First-principles data

Q: What does r2SCAN give for the (110) face of CePt [Cmcm, #63] (top layer Ce, then Pt)?
A: The WF is 2.3 eV.

Q: What does r2SCAN give for the (100) surface of Ba2DyCu3O7 [Pmmm] (ending in Cu3O5 over Ba2DyO2)?
A: The WF is 6.3 eV.

Q: What does r2SCAN give for the (10$\bar{1}$0) face of Y$_{2}$RhSi$_{3}$ [P6$_{3}$/mmc, #194] (top layer Y, then 4 Si)?
A: The WF is 3.6 eV.

Q: What does r2SCAN give for the (111) face of Sr$_{4}$Ti$_{4}$O$_{11}$ [Amm2, #38] (top layer half a plane of Ti, then O)?
A: The WF is 2.4 eV.

Task: estimate the r2SCAN result for the (001) surface of ScRuSn [I4/mmm] (ending in ScSn over 2 Ru).
Answer: WF 4.0 eV

Q: What does r2SCAN give for the (10$\bar{1}$) face of high-temperature trivanadium pentoxide (top layer O, then V)?
A: The WF is 4.1 eV.

Q: What does r2SCAN give for the (110) face of Zr$_{5}$Ga [Cmmm, #65] (top layer Zr, then Zr and Zr)?
A: The WF is 3.5 eV.

Task: estimate the r2SCAN result for the (110) surface of PrFe4Sb12 [Im-3] (ending in half a plane of Sb over Sb).
Answer: WF 4.7 eV

Q: What does r2SCAN give for the (103) face of AgInSbS$_{4}$ [Imma, #74] (top layer 3 S, then S)?
A: The WF is 6.0 eV.

Q: What does r2SCAN give for the (011) face of Ba$_{3}$Al$_{2}$Si$_{2}$ [Immm, #71] (top layer Ba, then Ba and Si)?
A: The WF is 2.5 eV.

Q: What does r2SCAN give for the (001) surface of CoTi2S4 [C2/m] (ending in S over Ti)?
A: The WF is 4.8 eV.

Task: estimate the r2SCAN result for the (101) face of CaNiPt [Imma, #74] (top layer half a plane of Ni, then Ca).
Answer: WF 2.8 eV

Q: What does r²SCAN+rVV10 give for the (100) face of michenerite (BiPdTe) (top layer BiTe, then 2 Pd)?
A: The WF is 4.5 eV.

Task: estimate the r2SCAN result for the (010) face of SrCaCuSi$_{3}$ [Fmmm, #69] (top layer CuSi$_{3}$, then SrCa).
Answer: WF 5.0 eV

Q: What does r2SCAN give for SmPt₄In(111) [No. 216] (terminated by half a plane of In, with 3 Pt beneath)?
A: The WF is 4.5 eV.

Task: estimate the r2SCAN result for the (10$\bar{1}$1) face of SrMg$_{2}$ Laves phase (top layer half a plane of Mg, then Mg and Sr).
Answer: WF 2.7 eV

Q: What does r2SCAN give for the (130) face of Ti$_{3}$ZnO [Cmcm, #63] (top layer Zn, then 3 Ti)?
A: The WF is 3.9 eV.

Q: What does r2SCAN give for the (011) face of Ca$_{2}$PdPtZn [Imm2, #44] (top layer Ca, then Pt)?
A: The WF is 3.0 eV.

Task: estimate the r2SCAN result for the (10$\bar{1}$2) face of YAuSn [P6$_{3}$mc, #186] (top layer Au, then Sn).
Answer: WF 3.8 eV

Q: What does r2SCAN give for the (20$\bar{1}$) face of YMgAu$_{4}$ [C2/m, #12] (top layer YAu$_{2}$, then MgAu$_{2}$)?
A: The WF is 4.0 eV.

Q: What does r2SCAN give for the (100) face of Na$_{14}$LiBa$_{14}$N$_{6}$ [Fm$\bar{3}$m, #225] (top layer 4 Na, then Ba)?
A: The WF is 2.6 eV.

Q: What does r2SCAN give for the (311) face of cubic Laves phase ZrIr$_{2}$ (top layer Ir, then Zr)?
A: The WF is 4.6 eV.

Task: estimate the r2SCAN result for the (111) surface of Mg3MnNi2 [Fd-3m] (ending in 3 Mg over 3 Ni).
Answer: WF 3.2 eV

Task: estimate the r2SCAN result for the (100) surface of BaMgGe [P4/nmm] (ending in BaMgGe over BaMgGe).
Answer: WF 2.6 eV

Task: estimate the r2SCAN result for the (001) face of Y$_{3}$Mg$_{2}$Ir$_{2}$PtZn [Amm2, #38] (top layer half a plane of Zn, then 2 Y).
Answer: WF 2.9 eV

Task: estimate the r2SCAN result for the (001) face of SrCr$_{2}$As$_{2}$ [I4/mmm, #139] (top layer half a plane of Sr, then As).
Answer: WF 1.9 eV

Q: What does r2SCAN give for the (001) face of LaMoAsO [P4/nmm, #129] (top layer As, then 2 Mo)?
A: The WF is 5.3 eV.

Task: estimate the r2SCAN result for the (110) face of CuAlGeSe$_{4}$ [I$\bar{4}$, #82] (top layer half a plane of AlSe$_{2}$, then Se).
Answer: WF 5.7 eV

Q: What does r2SCAN give for the (101) face of TiFePt$_{2}$ [I4/mmm, #139] (top layer half a plane of Ti, then Pt)?
A: The WF is 3.7 eV.

Task: estimate the r2SCAN result for the (100) face of Sr$_{4}$Ca$_{5}$ [I4/mmm, #139] (top layer 2 Ca, then Sr).
Answer: WF 2.7 eV

Task: estimate the r2SCAN result for the (111) face of V$_{7}$Ge [Pm$\bar{3}$, #200] (top layer 3 V, then Ge).
Answer: WF 3.8 eV

Q: What does r2SCAN give for the (11$\bar{2}$0) face of Zr$_{6}$PdBi$_{2}$ [P$\bar{6}$2m, #189] (top layer Zr, then 2 Zr)?
A: The WF is 3.8 eV.